Calculated properties

formula	space group	system	method	remark	result
aluminum (111) surface, bare before adsorption, with 14.5 × 10¹⁴ S atoms/cm² adsorbed	-	reaction S(g) → S(surface), lateral cell area of 0.83 nm²	rev-vdW-DF2//r2SCAN+rVV10	r2SCAN+rVV10 missed its lab check; a rebuilt layer, which a real surface needn't reach	mean reaction energy between zero coverage and this coverage -5.05 eV
La-substituted Al0.67Sc0.33N in the layered hexagonal phase, kept flat, with La at 8.33% cation-site occupancy	-	wz (0001) in-plane lattice, ε_∥ = +1%, 1 SQS, Al28Sc16La4N48	PBEsol	not checked against measurements	energy difference from the wurtzite film, E − E_film(wurtzite) 205.4 meV per formula unit
aqueous half-reaction [Cu(CN)(H2O)4]⁺ + e⁻ ⇌ [Cu(CN)(H2O)3] + H2O	-	ligand, in any protonation state: cyanide	r2SCAN-D4/SMD//B3LYP-D4 with 12 explicit outer waters	the method's mean absolute error on like measurements is 0.30 V	standard reduction potential vs. SHE 0.36 V
P42/nmc-phase ZrO2 whose cation sites are 6.25% Y and whose anion sites are 3.12% F	-	fully relaxed, single Zr30Y2O62F2 SQS	HSE06 on r2SCAN+rVV10 geometries	not checked against measurements	top of the occupied states relative to that of the polar Pca2_1 phase, anion-aligned -0.18 eV; anion-aligned conduction band edge, with the polar Pca21 phase's conduction band edge as zero 0.01 eV
bare ruthenium(0001)	-	reaction Hf(NMe2)4 → C8H23HfN4* + H* (by C-H scission; Hf(NMe2)4 = tetrakis(dimethylamido)hafnium) at a full inhibitor layer of trichloro(propyl)silane (bound by Si(nPr)Cl3 → SiC3H7Cl* + 2 Cl*; 1.3 per nm²), lateral cell area: 1.57 nm²	r2SCAN+rVV10	-	transition-state Bader charge of the reacting Ru atom 0.10 e; transition-state Bader charge of the reacting C atom 0.20 e; transition-state Bader charge of the reacting H atom -0.04 e
clean (111) surface of Rh	-	reaction NMe2* → MeN=CH2* + H* (ligand's decomposition on a metal; following HNMe2 → NMe2* + H), 0.99 nm² slab cell	r2SCAN+rVV10	r2SCAN+rVV10's magnetism here may be an artefact	transition-state Bader charge of the reacting C atom 0.24 e; transition-state Bader charge of the reacting N atom -0.97 e; transition-state Bader charge of the reacting H atom 0.05 e
bare NiSi(010), in the setting Pnma, whose b is the shortest axis	-	Cl atom (bonded to B) of intact adsorbed BCl3, coverage 0.89 per nm²	RPBE ΔSCF on r2SCAN+rVV10 geometries	not checked against measurements; the thin slab distorts; the surface is metastable, as it has a lower form; at best metastable, as a reacted form is lower	ΔBE(Cl 2p3/2) vs. Cl bonded to B in BCl3(g) (adsorbate-free surface work function Φ added) -2.95 eV
AlN (wurtzite), Mg content 25% and Ta content 12.5% of cation sites	-	(0001) film, in-plane biaxial strain +3%, a single quasi-random Al30Mg12Ta6N48 configuration	LDA	the same calculation in r2SCAN+rVV10 missed its lab check	ε_∞ perpendicular to c 5.21; electronic dielectric constant along [0001] 5.74
(10-10)-cut slab of B4 (wurtzite, P63mc) GaN with 6 cationic layers and vacuum on both sides	-	(2×1) surface cell of 33 Å², 1 H2O adsorbed per side	r2SCAN on r2SCAN+rVV10 geometries	not checked against measurements; sensitive to the arrangement of H	size of the vacuum-level shift from one face to the other 0.00 eV
anatase TiO2 supercell of 8 formula units with 1 Pb and 2 Ta substituting for Ti	-	lowest-energy configuration found, zero stress, space group P2, axes of the ideal anatase cell with a ≤ b	LDA	not checked against measurements; functionals disagree on how polar it is; one mode may be slightly unstable; includes local shifts around the defects	polar displacement parallel to a averaged over titanium sites 0.000 Å; mean polar off-centring of titanium along the b axis 0.000 Å; c component of the average Ti polar displacement 0.000 Å; polarization estimated from nominal ionic charges 0.7 μC/cm2
MgF2 (110) surface	-	reaction Mg* + 2 F* + Hacac(g) → Mg vacancy + MgF(acac)(g) + HF(g) at a top Mg atom (originally bonded to 5 F), lateral cell area of 1.58 nm²	r2SCAN+rVV10	this method missed its lab check on which materials etch	ΔE_rxn per atom removed (overall reaction) 5.33 eV
gas-phase ion-pair formation e⁻ + tBu-amd → (CH3)2CNC(CH3)NC(CH3)3⁺ + CH3⁻ + e⁻	-	parent molecule: the neutral radical of the N,N'-di-tert-butylacetamidinato ligand	B2GP-PLYP-D3(BJ)//ωB97X-D3(BJ)	not checked against measurements	thermodynamic threshold (T = 0 K) 8.26 eV
a-InGaZnO4 (cooling rate 270 K/ps)	-	In atom (neighbours O at 2.09, 2.12, 2.13, 2.22, 2.41 and 2.56 Å; nearest metal Zn at 3.19 Å; 3.37 Å from the defect) at an O vacancy (charge +2; the missing O was bonded to 1 In, 1 Ga and 2 Zn; nearest metals Zn at 1.6 Å, In at 2.3 Å, Zn at 2.3 Å, Ga at 2.7 Å and In at 3.4 Å)	r2SCAN	not checked against measurements; a learned potential made the glass; without the cell's charged background, about 0.2 eV higher per unit of positive charge; with the core hole its sign may differ	initial-state In 1s core-level binding energy shift relative to the In average in the defect-free film 0.63 eV; In 1s BE shift (initial state only, same atom, defective minus pristine) 0.68 eV
gas-phase reaction Ir(Me-amd)(CO)2 → Ir(CO)2 + Me-amd	-	Me-amd: N,N'-dimethylacetamidinato	ωB97M(2)//PBE0-D3(BJ)	not checked against measurements; spin-orbit coupling is treated only roughly	bond-breaking enthalpy at 298 K 440.4 kJ mol⁻¹
one Ir atom on free-standing monolayer h-BN with a single B vacancy, at 4% biaxial tension	-	-	r2SCAN+rVV10	this method missed its lab check	E_ads at the most favorable site, referenced to the isolated atom, positive for binding 9.40 eV; energy of the transition state for crossing the sheet, with the free atom as zero -8.28 eV; ΔE at the most stable site vs. bulk Ir -1.82 eV; E_TS for penetration vs. bulk Ir -0.69 eV; energy of the most strongly bound site measured from the adatom state on the pristine sheet -8.08 eV; transition-state energy of through-layer migration, adatom on the pristine layer as reference -6.96 eV
Li3Pb	Fm-3m	r2SCAN lattice parameters and atomic positions	r2SCAN + SOC + Boltzmann transport with a constant mean free path	the same calculation in r2SCAN missed its lab check	1/(e·abs(mean R_H)) at 295 K 1.94 ×10²² cm⁻³; Hall mobility per nm of mean free path at 295 K 2.02 cm² V⁻¹ s⁻¹
bare Ir(111)	-	adsorbed product of the step MoO2Cl* → MoO2* + Cl* (earlier: MoO2Cl2 dissociates at its bond to Cl), coverage 0.98 per nm²	r2SCAN on r2SCAN+rVV10 geometries	the product may have lower forms	electron work function (EWF) with adsorbate 5.74 eV
bare copper(111)	-	tetrakis(dimethylamido)hafnium adsorbed on a full inhibitor layer of ethanethiol (bound by EtSH → C2H5S* + ½ H2; 6.1 per nm²), surface cell area 1.48 nm², p = 10 Pa	transition-state theory on r2SCAN+rVV10	not checked against measurements; with estimated vibrations	base-10 logarithm of the equilibrium fractional coverage of the intact adsorbate at 250 °C, without reactions -11.2
bare molybdenum(110)	-	HfCl4 adsorbed on a full inhibitor layer of (dimethylamino)trimethylsilane (bound by SiMe3(NMe2) → SiC5H14N* + ½ H2; 2.0 per nm²), lateral cell area: 1.54 nm²	transition-state theory on r2SCAN+rVV10	not checked against measurements; it binds more strongly between the inhibitors; with estimated vibrations	150 °C rate constant for desorption as the intact molecule, as log10(k/s⁻¹) 12.3
N atom with a dangling bond and two back bonds to Si near the boundary between nitridated SiO2 and the (110) Si substrate	-	0.3 Å into the amorphous SiO2 from interface 2, total charge 0, reaction: N• + H2 → N-H + H	r2SCAN	one path at one site in one model; the released atom ends up bonded, not free; not checked against measurements	barrier for the forward reaction 0.61 eV; reverse reaction barrier 1.53 eV; energy of the final state relative to the initial state -0.92 eV
Pca2₁ HfO2 with 6.25% Gd on cation sites and 3.12% F on anion sites	-	fully relaxed, single Hf30Gd2O62F2 SQS	HSE06	not checked against measurements	cell length a 5.271 Å; unit-cell parameter b 5.062 Å; c lattice parameter 5.093 Å
one Sb adatom on free-standing 1L 1H-MoS2 with one substitutional Re (Re_Mo)	-	adatom at its binding site	r2SCAN+rVV10	-	Bader effective charge of Sb, positive for electron loss 0.25 e; site-projected moment of Sb (Hirshfeld scheme) 0.00 μB; net spin moment 0 μB; minimum Sb–S separation 2.30 Å
3C-SiC (space group F-43m) doped with 3.0×10²¹ cm⁻³ B occupying 6.25% of the Si sites	-	non-SOC calculation, ordered array of neutral impurities, host at its undoped r2SCAN lattice constants	r2SCAN	not checked against measurements	number of valence-band holes per acceptor 1
RuO2 adsorbed on CsCl-type RuSi(110) with Ru/Si termination	-	-	r2SCAN+rVV10//rev-vdW-DF2	the same calculation in rev-vdW-DF2 missed its lab check; the surface itself rearranges	E_ads (negative if bound) -5.26 eV; formation energy, ΔE_form, using solid Ru, H2O gas and H2 gas as references 1.24 eV